Within rev-vdW-DF2, the reaction HCN* → CH* + N* on Rh(111) (remark: this method missed its lab check) is found to have an activation barrier from the adsorbed reactant of 0.85 eV and an energy of the transition state relative to the gas-phase reactant of -0.68 eV.